Calculated properties

| Formula | Space group | System | Theory | Remark | Specific surface energy [J/m^2] |
|---|---|---|---|---|---|
| Sn2Ge3SeTe4 | Imm2 | (100) surface, 4.2 Å film | SevenNet-0 (machine-learned potential) | - | 0.2 |
| orthorhombic InGaBSb$_{3}$ | Imm2 | (100) surface plane, 4.1 Å film | PET-MAD-S 1.6 (machine-learned potential) | - | 0.5 |
| WMoPt4 | P4/mmm | (110) surface, 5.8 Å film | PET-OMAD-S (machine-learned potential) | - | 2.7 |
| tetragonal VCu$_{2}$ | I4/mmm | (001) surface plane, 11.3 Å film | DFT-HSE06 | doubtful: it includes the strain energy of another functional's geometry | 1.6 |
| tetragonal Ti$_{6}$C$_{2}$N | P4$_{2}$/mnm | (100) surface plane, 9.9 Å film | PET-OMAD-S (machine-learned potential) | - | 2.7 |
| monoclinic Fe$_{3}$CoNi$_{6}$ | P2$_{1}$/m | (010) surface plane, 6.0 Å film | DFT-HSE06 | doubtful: it includes the strain energy of another functional's geometry | 1.8 |
| tetragonal CdSn$_{3}$Te$_{4}$ | P4/mmm | (110) surface plane, 12.4 Å film | DFT-r2SCAN | - | 0.2 |
| tetragonal Be$_{4}$B (tetraberyllium boride) | P4/nmm | (100) surface plane, 10.0 Å film | HISS | doubtful: it includes the strain energy of another functional's geometry | 2.2 |
| orthorhombic BaMg$_{2}$S$_{3}$ | Immm | (010) surface plane, 10.3 Å film | DFT-r2SCAN | - | 0.5 |
| monoclinic Hf$_{6}$C$_{5}$O | C2/m | (010) surface plane, 14.6 Å film | r2SCAN+D3(BJ)-ATM | - | 4.6 |
| hexagonal Mg$_{3}$Ga | P$\bar{6}$m2 | (11$\bar{2}$0) surface plane, 9.5 Å film | DFT-PBEsol | - | 0.8 |
| Mn6Co5Ga | Cmmm | (010) surface, 6.0 Å film | DFT-r2SCAN | - | 2.5 |
| tetragonal Nb$_{4}$W$_{5}$ | I4/mmm | (100) surface plane, 14.4 Å film | r2SCAN+D3(BJ)-ATM | - | 4.1 |
| tetragonal MgYPt$_{2}$ | P4/mmm | (110) surface plane, 9.8 Å film | TM | doubtful: it includes the strain energy of another functional's geometry | 1.3 |
| CaGa4 | I4/mmm | (100) surface, 13.0 Å film | PET-MAD-S 1.6 (machine-learned potential) | - | 0.7 |
| tetragonal Rb$_{2}$NbO$_{3}$F | I4mm | (100) surface plane, 6.0 Å film | DFT (LDA) | doubtful: it includes the strain energy of another functional's geometry | 0.9 |